Computed values

AlH<sub>2</sub> on the (0001) surface of ruthenium; RPBE//rev-vdW-DF2 (remark: the same calculation in rev-vdW-DF2 missed its lab check); formation energy (against Al(s) and H2(g)): -1.32 eV
CHCCHC on the (111) surface of iridium; RPBE//rev-vdW-DF2 (remark: the same calculation in rev-vdW-DF2 missed its lab check); formation energy (against CH4(g) and H2(g)): 5.68 eV
substitutional Cl on the O site in amorphous Ga-Zn-O (Ga:Zn = 1:1), on a threefold O site with Ga (1.84, 1.86 Å) and Zn (1.94 Å) neighbors in the defect-free host, Fermi energy at the conduction band edge, with respect to ½Cl<sub>2</sub> and ½O<sub>2</sub>; HSE06 (relaxed in HSE06) (remark: a learned potential made the glass; not checked against measurements; one site in one model; includes a lasting rearrangement of the glass); formation energy (charge -1): 2.98 eV
Mo(CH3C(CH2)(CH3)N)((CH3)3CN)Cl2 adsorbed on Mo(110); RPBE//rev-vdW-DF2 (remark: the same calculation in rev-vdW-DF2 missed its lab check); formation energy (against Mo(s), CH4(g), NH3(g), HCl(g) and H2(g)): 5.02 eV
substitutional N on the O site in amorphous In-Ga-O (In:Ga = 1:1), mean over sites, Fermi level at the conduction band minimum, against ½N<sub>2</sub> and ½O<sub>2</sub>; r²SCAN (remark: a learned potential made the glass; not checked against measurements, and a related check on crystals missed); formation energy (charge +1): 5.20 eV; formation energy (charge -1): 4.04 eV
atomic hydrogen bound to Rh(211) in the presence of 2.2 preadsorbed Cp ligands per nm², slab area 1.78 × 10⁻¹⁴ cm² per cell; RPBE//rev-vdW-DF2 (remark: the same calculation in rev-vdW-DF2 missed its lab check on clean surfaces); formation energy (against H2(g)): -0.31 eV
N occupying the oxygen site in a-InGaZnO<sub>4</sub>, O site originally coordinated by Zn (1.96 Å) and two In (2.03, 2.08 Å), E<sub>F</sub> at the CBM, referenced to ½N<sub>2</sub> and ½O<sub>2</sub>; HSE06 (remark: a learned potential made the glass; not checked against measurements, and a related check on crystals missed; a single hole may be bound too weakly; one site in one model); formation energy (charge 0): 4.37 eV
nitrogen substituting for oxygen in amorphous indium gallium zinc oxide (In:Ga:Zn = 2:1:2), on a threefold O site with Ga (1.78, 1.91 Å) and In (2.15 Å) neighbors in the defect-free host, Fermi energy at the conduction band edge, with respect to ½N<sub>2</sub> and ½O<sub>2</sub>; HISS (remark: a learned potential made the glass; not checked against measurements, and a related check on crystals missed; a single hole may be bound too weakly; one site in one model); formation energy (charge 0): 4.96 eV